TASK run on rhombohedral Sn5Al3Ir8Ta8Li3 in No. 160 finished: calculated E_g,dir^TASK − E_g,fund^TASK = 0.00 eV
TASK run on orthorhombic RhPO4 in No. 63 finished: calculated E_g,dir^TASK − E_g,fund^TASK = 0.18 eV
TASK run on rhombohedral lanthanum cobalt aluminum oxide La2CoAlO6 in No. 148 finished: calculated E_g,dir^TASK − E_g,fund^TASK = 0.00 eV
TASK run on orthorhombic thorium tantalum nitride ThTaN3 in No. 62 finished: calculated E_g,dir^TASK − E_g,fund^TASK = 0.00 eV
TASK run on TiTaN3 in R-3 finished: calculated E_g,dir^TASK − E_g,fund^TASK = 0.06 eV
TASK run on monoclinic Be5Ge2Si3N10 in No. 4 finished: calculated E_g,dir^TASK − E_g,fund^TASK = 0.00 eV
TASK run on monoclinic RhNaSi2O6 in No. 15 finished: calculated E_g,dir^TASK − E_g,fund^TASK = 0.00 eV
TASK run on rhombohedral scandium indium oxide Sc3InO6 in No. 146 finished: calculated E_g,dir^TASK − E_g,fund^TASK = 0.10 eV